DFT results

We ran B2GP-PLYP-D3(BJ)//ωB97X-D3(BJ) on the gas-phase dissociation AlCl(OMe) → AlCl + OCH3 (remark: not checked against measurements) and found that its bond dissociation energy (BDE) at 0 K is 2.87 eV.
When Fe at an interstitial site in c-boron monophosphide is calculated with HSE06 hybrid DFT (remark: a lower state may be missing; this method missed its lab check on levels), the full width at half maximum of the emission band at 300 K for electron capture at charge +1 is 0.21 eV.
When hexagonal GeHfRh (P-62m) (after r2SCAN structural relaxation) is calculated with LAK + Boltzmann transport with a constant mean free path (remark: the same calculation in r2SCAN missed its lab check), the apparent carrier concentration from the magnitude of the mean Hall coefficient at 295 K is 1.49 ×10²² cm⁻³ and the carrier Hall mobility normalised to a mean free path of 1 nm at 295 K is 2.13 cm2/V·s.
When an ordered monolayer of the carboxylic acid C9H18O2 (R-COOH → RCOO* + ½ H2, R = octyl) on (111) face of bare silver (molecular coverage 4.63 nm⁻², 1 per periodic cell) is calculated with r2SCAN+rVV10 on rev-vdW-DF2 geometries (remark: this kind of calculation missed its lab check; such changes were mostly too negative), the work function change upon coating is -0.41 eV.
We ran rev-vdW-DF2//r2SCAN+rVV10 on the reaction Zr* + 4 F* → Zr vacancy + ZrF4(g) at a top Zr atom (originally bonded to 6 F) on amorphous ZrF4 (1.39 nm² cell) (remark: not checked against measurements; one site of one small amorphous model) and found that its E_des of the etch product is 2.39 eV.
We ran PBE0-D3(BJ) on the gas-phase reaction SiFCl3 → SiCl3 + F and found that its BDE_298 is 614.3 kJ mol⁻¹ and its ΔrS(298 K, 1 bar) is 147 J/(mol K).
We ran LAK on r2SCAN geometries on the 98 O atoms in amorphous 2:2:1 indium-gallium-zinc oxide (quenched sample no. 8, free of defects) (remark: such values missed their lab check; a learned potential made the glass) and found that its mean absolute ¹⁷O NQCC (C_Q) over all O nuclei is 3.77 MHz, its mean absolute ¹⁷O quadrupolar coupling constant C_Q over the 61 sites coordinated by 3 metal atoms is 4.58 MHz and its mean absolute ¹⁷O quadrupolar coupling constant C_Q over the 37 sites coordinated by 4 metal atoms is 2.43 MHz.
When a 6-atom rhodium nucleus on the surface of monolayer MoTe2 (best structure from the search, no reaction with the substrate) is calculated with r2SCAN+rVV10 (remark: this method missed its lab check; rests on an intact structure that is metastable against reacting with the surface), the Eb/n relative to isolated adatoms (positive = attractive) is 0.78 eV, the energy required to detach a single atom from the cluster onto the bare surface as an isolated adatom is 1.22 eV, the energy per atom relative to the bulk metal is 1.95 eV, the average binding energy per atom of the supported cluster, free-atom reference (positive = bound) is 3.84 eV, the fragmentation energy, N → 4 + 2 atoms, both fragments adsorbed is 0.65 eV and the fragmentation energy, N → 3 + 3 atoms, both fragments adsorbed is 2.37 eV.
We ran rev-vdW-DF2//PBE0-D3(BJ) on the gas-phase reaction CH3C(O)NCH2 → CH3CO + CH2N (remark: not checked against measurements) and found that its ΔHr(T = 298 K) is 303.5 kJ mol⁻¹.
We ran HSE06-D3//r2SCAN+rVV10 on Ta(NMe2)5 adsorbed on hydroxylated α-Al2O3(0001), with 15.3 bridging OH per nm² (molecularly adsorbed at 0.73 per nm²) (remark: not checked against measurements) and found that its Ead (negative values indicate attraction to the surface) is -1.04 eV.
We ran RPBE-D3//r2SCAN+rVV10 on atomic F adsorbed on diamond(111), with one H on each top C atom (coverage 1.14 per nm², reacted: HF (with H from the surface, unbound)) (remark: not checked against measurements; other products may be lower) and found that its reactive adsorption energy E_ads vs. gas-phase adsorbate (more negative = stronger binding) is -2.09 eV.
When N on C's site next to a vacancy of C in 4H-SiC (P63mc) (in its lowest form at each charge) is calculated with HSE06 hybrid DFT (remark: not checked against measurements), the acceptor ionization energy (0/−) is 2.15 eV, the dε(0/-1)/dP, referenced to the VBM is 6 meV/GPa and the d[EC − ε(0/-1)]/dP is -4 meV/GPa.
When Si–O bond cleavage in Si(OH)2F-OSiH3 (a cluster model of SiO2) by H3PO4 together with H3O⁺ in aqueous solution (associative route in 1 M pre-associated etchant with 3 extra explicit solvent waters, an alternative to the lowest-lying route located) is calculated with ωB97M-V/C-PCM//B3LYP-D4 (remark: this method missed its lab check), the Gibbs free energy barrier at 25 °C (largest rise from the reactants or any preceding minimum) is 79.6 kJ mol⁻¹.
We ran optB88-vdW//rev-vdW-DF2 on the elementary step NH3(ads) + Cl(ads) → NH2(ads) + HCl(ads) on the Al-terminated (110) surface of Al3Ta (remark: not checked against measurements) and found that its reaction energy at infinite separation of the adsorbed species is 0.99 eV.
We ran HSE06 hybrid DFT on Y/Ta co-doped tetragonal Hf0.5Zr0.5O2 (P42/nmc) with 6.25% Y and 6.25% Ta on the cation sites (relaxed lattice parameters and positions (zero stress), one Hf14Zr14Y2Ta2O64 SQS, no configurational averaging) (remark: the same calculation in r2SCAN+rVV10 missed its lab check; the tetragonal cell is distorted, and is tetragonal only on average; linear only in small fields) and found that its mean static k value at fixed strain is 43.7, its minimum principal static dielectric constant (clamped, constant strain) is 19.5, its ε2^S (static, ε1^S ≤ ε2^S ≤ ε3^S, principal values) is 52.9 and its highest principal static relative permittivity at constant strain is 58.9.
We ran rev-vdW-DF2 on atomic Ni adsorbed on Ni-terminated δ-Ni2Si(100) (axes b < a < c) and found that its q_Bader(ads) is -0.10 e, its Δφ on adsorption at 1.05 nm² per adsorbate is -0.04 eV and its highest-frequency harmonic mode of the adsorbate is 205 cm^-1.
When ZrO2 (Pca2₁) doped with Te at 12.5% of the cation sublattice (relaxed lattice parameters and positions (zero stress), one Zr28Te4O64 SQS, no configurational averaging) is calculated with r2SCAN+rVV10 (remark: not checked against measurements), the Hill-averaged bulk modulus is 195 GPa and the G_VRH is 99 GPa.
We ran PBE0-D3(BJ) on gaseous ZrF(OMe)3 and found that its Zr-F bond distance, center to ligand is 1.926 Å, its Zr-O bond distance, center to ligand is 1.915 Å, its partial charge on the central Zr from IAO population analysis is 1.69 e and its QTAIM charge on the central Zr is 2.67 e.
We ran HSE06 (relaxed in HSE06) on Cl on O's site in amorphous Ga2O3 (at an O site originally bonded to Ga at 1.81 Å, Ga at 1.89 Å, Ga at 1.90 Å) (remark: a learned potential made the glass; not checked against measurements; one site in one model; the ion has left its site, so it's more like an interstitial near a neutral vacancy) and found that its (+/−) level's depth below the conduction band minimum is 0.34 eV.
We ran r2SCAN+rVV10 on rescaled PBEsol geometries on the Al solute atom at the (100) surface of cubic copper (Fm-3m) (surface: vicinal (9 -1 1) (no reconstruction), step-edge direction: [011], terrace width: 11.4 Å, coverage: 1 Al per 7.6 Å of step) (remark: not checked against measurements; the binding is too near zero to tell its sign) and found that its energetic preference for the best step site over the best terrace site (positive for accumulation at steps) is 0.02 eV, its change in step energy per unit length on moving Al from the terrace to the step is -2 meV/Å, its dilute-limit Boltzmann estimate of log10(best step site occupancy/best terrace site occupancy) at 25 °C is 0.3, its dilute-limit Boltzmann estimate of log10(best step site occupancy/best terrace site occupancy) at 200 °C is 0.2 and its dilute-limit Boltzmann estimate of log10(best step site occupancy/best terrace site occupancy) at 400 °C is 0.1.
When adsorbed P(CH3)3 on the Al-terminated (001) surface of θ-CuAl2 (supercell area of 1.46 nm²) is calculated with rev-vdW-DF2 (remark: not checked against measurements), the average adsorption energy per adsorbate at a coverage of 0.7 nm⁻² (negative if bound) is -1.19 eV, the average adsorption energy per adsorbate at a coverage of 1.4 nm⁻² (negative if bound) is -1.14 eV, the average adsorption energy per adsorbate at a coverage of 2.1 nm⁻² (negative if bound) is -1.09 eV and the average adsorption energy per adsorbate at a coverage of 2.7 nm⁻² (negative if bound) is -1.05 eV.
We ran rev-vdW-DF2 on chd adsorbed on Mo(110) precovered with 10.7 H per nm² (1.12 nm² cell, chd: 1,3-cyclohexadiene) (remark: this method missed its lab check on clean surfaces) and found that its adsorption energy, with more negative values meaning stronger binding is -2.32 eV and its coverage-induced change in adsorption energy from the clean surface (positive if weaker) is 0.35 eV.
When the reaction SiHCl* → Si* + HCl(g) (elimination from an adsorbed fragment; the group's Cl leaves with one of its own H atoms) bridging neighbouring atoms of two dimers in one row (Si and Si) on otherwise H-saturated Si(001)(2×1) (2.36 nm² supercell) is calculated with transition-state theory on ωB97M-V//r2SCAN+rVV10 (remark: not checked against measurements; the reference surface relaxed to a lower form), the log10 of the rate coefficient for crossing the barrier, in s⁻¹, at 400 °C is -7.5, the log10 of the rate coefficient for crossing the barrier, in s⁻¹, at 600 °C is -2.6, the log10 of the rate coefficient for crossing the barrier, in s⁻¹, at 800 °C is 0.5 and the log10 of the rate coefficient for crossing the barrier, in s⁻¹, at 1000 °C is 2.6.
We ran r2SCAN with semicore states on an O atom (bonded to 2 In, 1 Ga and 1 Zn at 1.90 to 2.35 Å) in amorphous 5:1:3 indium-gallium-zinc oxide (quenched sample no. 4, free of defects) (remark: such values missed their lab check; a learned potential made the glass) and found that its ¹⁷O NMR quadrupolar coupling parameter C_Q is 2.63 MHz.
We ran r2SCAN meta-GGA on an O atom (neighbours Ga at 1.84 Å (which has 4 O), Ga at 1.86 Å (4 O), Zn at 1.99 Å (4 O); 2.53 Å from the defect) at an O vacancy holding one H (charge -1; as H on metal; the missing O was bonded to 3 Ga and 1 Zn; nearest metals Ga at 2.0 Å, Ga at 2.2 Å, Ga at 2.4 Å, Zn at 2.4 Å and Ga at 3.0 Å) in amorphous 1:3:2 indium-gallium-zinc oxide (remark: not checked against measurements; a learned potential made the glass; it may ionize in a larger cell; metals trap two of the electrons, and in HSE06 such forms are almost never as stable as charge +1; includes a lasting rearrangement of the glass; without the cell's charged background, about 0.2 eV higher per unit of positive charge; with the core hole its sign may differ) and found that its initial-state contribution to the O 1s binding energy shift from the average over O atoms in the defect-free film is 0.48 eV and its initial-state oxygen 1s core-electron binding energy minus that of the same atom without the defect is 0.63 eV.
We ran r2SCAN+rVV10 on the reaction OH* + HCOOH → O2CH* + H2O on model SiOCH: methylated a-SiO2, 2.8 Si-CH3 nm⁻², 1.4 OH nm⁻² (surface cell area 1.45 nm²) (remark: this method missed its lab check on barriers; one patch of a glass that a learned potential made; the saddle covers only part of the step; the slab may have a lower form) and found that its activation barrier from the adsorbed state is 0.93 eV and its saddle-point energy relative to the isolated reactants is 0.15 eV.
When the reaction [C2F3O2]* + HfCp(NMe2)3 → NMe2* + [C2F3O2]Hf(C5H5)(NMe2)2* (HfCp(NMe2)3 = (cyclopentadienyl)tris(dimethylamido)hafnium) at a full inhibitor layer of CF3COOH (bound by CF3COOH + OH* → C2O2F3* + H2O; 4.2 per nm²) on amorphous HfO2 surface with an OH density of 6.7 nm⁻² (cell footprint 1.19 nm², gas pressure set to 10 Pa) is calculated with transition-state theory on rev-vdW-DF2//r2SCAN+rVV10 (remark: not checked against measurements; an unconfirmed saddle; one patch of a glass that a learned potential made; with estimated vibrations), the Arrhenius activation energy of the reaction from the adsorbed state at 250 °C is 1.46 eV, the log10 of the forward rate constant from the adsorbed state (s⁻¹) at 250 °C is -3.4, the base-10 logarithm of the reverse rate coefficient in s⁻¹ at 250 °C is 3.8 and the base-10 logarithm of the per-site forward rate in s⁻¹ at 250 °C, assuming no reverse reaction is -14.3.
We ran LAK ΔSCF on r2SCAN geometries on the O atom (of those within 4 Å) whose 1s level changes most at an O vacancy holding one H (charge -1; with two electrons trapped on metals) in amorphous ternary oxide containing indium and gallium in a mole ratio of 1 to 1 (remark: not checked against measurements; a learned potential made the glass; some sites may ionize in a larger cell; most sites are probably less stable than at charge +1) and found that its O 1s binding energy shift scatter (1σ, 10 sites) is 0.29 eV.
We ran r2SCAN+rVV10 on the band of the bend of GeH bonded to Ge and two Si (2 modes per cell) at the reacting site before the step Si-H* + HfCl4 → Si-HfCl3* + HCl on H-saturated Si0.5Ge0.5(100)-(2×1) with one H per dimerized surface atom (1.2 nm² surface cell) (remark: one random arrangement of the alloy) and found that its intensity-weighted mean harmonic frequency is 561 cm^-1 and its harmonic wavenumber after deuteration (H → D) is 400 cm^-1.
We ran ωB97M-V/SMD//B3LYP-D4 with no outer waters on the aqueous conversion of [Fe(C4H5O4)(OH)(H2O)4]⁺ (octahedral, sextet, ligand bound by 1 carboxyl O, protonated at carboxyl O) to [Fe(C4H5O4)(OH)(H2O)3]⁺ (octahedral, sextet, ligand bound by 2 carboxyl O, protonated at carboxyl O) (balanced by liquid water; ligand, in any protonation state: succinate) (remark: not checked against measurements) and found that its standard ΔG at 25 °C is 3.8 kJ mol⁻¹.
We ran r2SCAN meta-GGA on wurtzite AlN doped with 50% Sc on the cation sites ((0001) film, +1% epitaxial strain, one Al24Sc24N48 SQS supercell) (remark: the same calculation in HSE06 missed its lab check) and found that its theoretical band-gap energy (counting any defect levels) is 2.57 eV.
When cubic LiTl (Pm-3m) (after r2SCAN structural relaxation) is calculated with PBEsol + Boltzmann transport with a constant relaxation time (remark: the same calculation in r2SCAN missed its lab check on Hall coefficients for a constant mean free path), the ordinary Hall effect (OHE) coefficient at 295 K (weak field, negative for electrons) is -0.017 ×10⁻¹⁰ m³/C.